First-principles data

crystal, space group, system, method, result
hexagonal GaS, -, -1.5% biaxial strain in the (0001) plane, PET-MAD-S 1.6+D3(BJ) (machine-learned potential), lowest optical phonon at the zone centre (negative if imaginary) 23.14 cm⁻¹
ordered AlP0.75As0.25, "R3m, no. 160", -, PET-OMAD-S (machine-learned potential), lowest optical phonon at the zone centre (negative if imaginary) 64.37 cm⁻¹
beta-GaSe, P63/mmc, +1.6% biaxial strain in the (0001) plane, PET-OMat-S+D3(BJ) (machine-learned potential), lowest optical phonon at the zone centre (negative if imaginary) 18.64 cm⁻¹
RuTe2, Pa-3, -, AM05, lowest optical phonon at the zone centre (negative if imaginary) 100.1 cm⁻¹
Hf5Zr2C7, C2/m, -, PET-OMAD-S (machine-learned potential), lowest optical phonon at the zone centre (negative if imaginary) 100.2 cm⁻¹
YLuSi2O7, "C2/m, no. 12", -, DFT (PBE), lowest optical phonon at the zone centre (negative if imaginary) 63.48 cm⁻¹
Sc2In2YAlN6, "Cm, no. 8", -, PET-OMat-S (machine-learned potential), lowest optical phonon at the zone centre (negative if imaginary) 76.41 cm⁻¹
Li2TaSbO6, "R3, no. 146", +1.5% shear strain between [0001] and [11-20], DFT (PBEsol), lowest optical phonon at the zone centre (negative if imaginary) 167.7 cm⁻¹; mean electronic relative permittivity 4.636; long-wavelength refractive index (mean over directions) 2.153
BaSrTi2O6, P4mm, "+2.4% uniaxial strain along [100], other dimensions held", rigid-ion Morse (force field), lowest optical phonon at the zone centre (negative if imaginary) 110.6 cm⁻¹
MnPt2Ni9, P4/mmm, -, PET-OMat-S (machine-learned potential), lowest optical phonon at the zone centre (negative if imaginary) 81.52 cm⁻¹
KTaO3, Pm-3m, +0.8% biaxial strain in the (111) plane, DFT (PBE), lowest optical phonon at the zone centre (negative if imaginary) -119.9 cm⁻¹
SnS2 (tin sulfide), -, "sheet, +1.5% biaxial strain in its plane", DFT-LDA, lowest optical phonon at the zone centre (negative if imaginary) 196.3 cm⁻¹
TiSi2O6, C222, at 2 GPa, rigid-ion Morse (force field), lowest optical phonon at the zone centre (negative if imaginary) -86.42 cm⁻¹
Sr2HfSnO6 (strontium hafnium tin oxide), "I4/m, no. 87", -, DFT (PBE), lowest optical phonon at the zone centre (negative if imaginary) -80.42 cm⁻¹; mean electronic relative permittivity 4.237; long-wavelength refractive index (mean over directions) 2.058; birefringence (extraordinary less ordinary index) 0.028
ordered AlP0.6As0.4, "R3m, no. 160", -, DFT (PBE), lowest optical phonon at the zone centre (negative if imaginary) 56.70 cm⁻¹
HfTiNi2Sn2, Pmn21, +4.5% biaxial strain in the (100) plane, DFT (PBE), lowest optical phonon at the zone centre (negative if imaginary) 70.93 cm⁻¹
Co3PtSi4 (cobalt platinum silicide), "R3, no. 146", -, SevenNet-l3i5 (machine-learned potential), lowest optical phonon at the zone centre (negative if imaginary) 99.36 cm⁻¹
Li2NiH4 (lithium nickel hydride), "I4/mmm, no. 139", -, MACE-MPA-0+D3(BJ) (machine-learned potential), lowest optical phonon at the zone centre (negative if imaginary) 295.5 cm⁻¹
W3GeV5, "Fmm2, no. 42", -, SevenNet-0 (machine-learned potential), lowest optical phonon at the zone centre (negative if imaginary) 64.24 cm⁻¹
ordered Sn0.5Ge0.5O2, "Cmmm, no. 65", -, PET-MAD-S 1.6 (machine-learned potential), lowest optical phonon at the zone centre (negative if imaginary) 136.3 cm⁻¹
HfTaV2Si4 (hafnium tantalum vanadium silicide), "Pmmm, no. 47", -, PET-MAD-S 1.6 (machine-learned potential), lowest optical phonon at the zone centre (negative if imaginary) -98.07 cm⁻¹
CaCuP (calcium copper phosphide), "P63/mmc, no. 194", +1.5% uniaxial strain along [0001], r2SCAN meta-GGA, lowest optical phonon at the zone centre (negative if imaginary) 98.35 cm⁻¹
K5LiSe3, P-62m, -, SevenNet-l3i5 (machine-learned potential), lowest optical phonon at the zone centre (negative if imaginary) 27.34 cm⁻¹
TiO2 (titanium oxide), "P42/nmc, no. 137", at 8 GPa, BLYP, lowest optical phonon at the zone centre (negative if imaginary) -94.99 cm⁻¹